{"compound": "ordered ScHf0.75Zr0.25N2", "space_group": "R-3m", "system": "neutral Zr-on-Hf antisite (ZrHf), 32-atom supercell, referenced to the pure elements", "method": "DFT (PBEsol)", "formation energy [eV]": 0.04}
{"compound": "Nb3MoN4", "space_group": "Amm2", "method": "HSE06 hybrid DFT", "DOS within ~0.4 eV of EF [states/eV per atom]": 0.226}
{"compound": "BeCd4Se2S3", "space_group": "C2", "method": "N12-SX", "remark": "doubtful: it includes the strain energy of another functional's geometry", "ΔE_mix vs. I-4 BeCd4Se5 and I-4 BeCd4S5 [meV atom⁻¹]": 4.633}
{"compound": "LaGa2Si2", "space_group": "P-3m1", "system": "(11-20) slab, 12.8 Å slab", "method": "r2SCAN meta-GGA", "DOS within ~0.2 eV of EF [states/eV per atom]": 0.470}
{"compound": "Sr2Cu2SbAs", "space_group": "Imma", "method": "r2SCAN meta-GGA", "DOS within ~0.4 eV of EF [states/eV per atom]": 0.094, "ΔE_mix vs. P4/nmm SrCuAs and P4/nmm SrCuSb [meV atom⁻¹]": 8.425}
{"compound": "KCrS2", "space_group": "P-3m1", "method": "r2SCAN meta-GGA", "cell parameter a [Å]": 3.629, "unit cell dimension c [Å]": 7.214, "density [g/cm3]": 3.133, "average nearest-neighbor distance ⟨dNN⟩ [Å]": 2.623, "minimum interatomic distance [Å]": 2.453}
{"compound": "Sr2ZnGa4Al3", "space_group": "P-4m2", "system": "neutral vacant Al site (VAl) (5-fold site), 30-atom supercell, referenced to the pure elements", "method": "DFT (PBEsol)", "formation energy [eV]": 0.83}
{"compound": "Ti3Pd4In2", "space_group": "P-3m1", "system": "(10-10) surface, 7.7 Å film", "method": "HSE06 hybrid DFT", "magnetic moment [μ_B/atom]": 0.22}
{"compound": "ordered Ba0.5Sr0.5SnF6", "space_group": "R-3m", "method": "r2SCAN meta-GGA", "volume [Å^3/atom]": 14.4}
{"compound": "Ga3Bi", "space_group": "P63/mmc", "system": "(0001) slab, 4.6 Å slab", "method": "DFT (PBEsol)", "surface energy [J/m2]": 0.47}
{"compound": "La6P5S", "space_group": "C2/m", "system": "Hf substituting for La (site 2 of 2), 1 in 18", "method": "r2SCAN meta-GGA", "cell parameter a [Å]": 7.338, "b lattice parameter [Å]": 12.71, "unit cell dimension c [Å]": 7.338, "average distance from the dopant site to its 6 nearest neighbors [Å]": 2.789, "relative change in mean atomic volume [%]": -2.401}
{"compound": "AgPd5Al9", "space_group": "R3", "method": "optB88-vdW", "DOS within ~0.4 eV of EF [states/eV per atom]": 0.221}